DFT results

| formula | system | theory | remark | result |
|---|---|---|---|---|
| A-type lanthanum(III) oxide | (N(O) + Y(La)) complex, charge 0, spin 1/2, on the O site with 6 La at a mean 2.73 Å, about Cs symmetry, nucleus: O with 4 La at 2.37 to 2.45 Å, 3.16 Å from the atom with the most spin | PBEsol on HSE06 geometries | - | isotropic ¹⁷O hyperfine coupling a -0.90 MHz; axial ¹⁷O hyperfine coupling b (A∥ = a + 2b) -2.14 MHz; quadrupole coupling eQVzz/h of ¹⁷O -0.59 MHz; net spin on the atom (in its Voronoi cell) 0.014 electrons |
| initially bare Al(110), then modified (added O: 2.2 per nm²) | recoil ejection of AlO from the surface, kick along the outward normal to the group AlO as a whole with ligands that it shared with its neighbours, which has 6 Al-Al, 1 Al-O and 2 O-Al bonds to the surface and whose Al lies 1.29 Å below the highest atom, 0.90 nm² cell at 0 K | RPBE on r²SCAN geometries | the same calculation in r2SCAN missed its lab check on differences between elements' cohesive energies | frozen-atom removal energy (to take neutral AlO far away with every atom frozen) 6.03 eV |